Calculated properties

1. ordered W₀.₅Mo₀.₅N [P3m1]: AM05 lowest zone-center optical phonon frequency (negative if imaginary) 90.98 cm-1
2. Mo3CrN4 [P2/m]: DFT (PBE) mass density 8.526 g cm⁻³, nearest-neighbor distance averaged over all atoms 2.118 Å, a 4.899 Å, lattice parameter b 2.830 Å, unit cell dimension c 5.561 Å, conventional-cell β 90.03 deg
3. Eu6CdIn [P-6m2]: PET-OMat-S (machine-learned potential) Voigt–Reuss–Hill shear modulus 8.41 GPa, E_Hill 21.94 GPa, single-crystal elastic constant C11 27.06 GPa, single-crystal elastic constant C12 14.07 GPa, single-crystal elastic constant C13 12.18 GPa, single-crystal elastic constant C33 37.95 GPa
4. In1 La1 Se1 Te1 [R3m]: DFT (PBEsol) volume per atom 32.7 Å³/atom
5. Se1 Te1 V1, isolated sheet, uniaxial strain of +2% parallel to the shortest primitive vector: DFT (PBE) (remark: doubtful: the gap is so narrow that the bands may be inverted) m_h* (harmonic average over directions) 0.923 mₑ
6. Cd2 Ge1 O6 Sn1 [R3], +2.4% (0001) biaxial strain: DFT-LDA electron band mass 0.12 mₑ
7. Bi1 Mg3 [Pm3̄m]: r2SCAN meta-GGA density of states within about 0.2 eV of the Fermi energy 0.348 states/eV per atom, ⟨v_F⟩ 10.85 10⁵ m/s
8. Br12 Pt1 Rb4 Ti1 [P3̄m1]: PET-MAD-S 1.6+D3(BJ) (machine-learned potential) Voigt–Reuss–Hill shear modulus 6.53 GPa, E_Hill 17.16 GPa, single-crystal elastic constant C11 37.66 GPa, single-crystal elastic constant C12 12.00 GPa, single-crystal elastic constant C13 4.37 GPa, single-crystal elastic constant C33 26.43 GPa
9. Cd1 Mg1 Se10 Zn8 [P3m1]: MACE-MPA-0 (machine-learned potential) volume per atom 24.7 Å³/atom
10. AuCu3-type YSn₃, -3.6% strain along the [111] axis, no transverse cell relaxation: DFT (PBEsol) nearest-neighbor distance averaged over all atoms 3.206 Å, minimum first-shell distance around Y 3.206 Å, maximum first-shell bond length around yttrium 3.285 Å
11. Mg2ZrTiO6 [Pmm2]: MACE-MPA-0+D3(BJ) (machine-learned potential) lowest zone-center optical phonon frequency (negative if imaginary) 36.51 cm-1
12. ordered Ge₀.₂₅Si₀.₇₅ [R3m], +3% (0001) biaxial strain, out-of-plane dimension fixed: GW (G0W0 from PBE) computed lowest direct band-gap energy E_dir 1.018 eV